- TeO2 in P43212, neutral Te vacancy, 24-atom cell: GGA-PBEsol average outward displacement of the defect's nearest neighbors 0.318 Å, largest displacement magnitude among host-lattice atoms 0.986 Å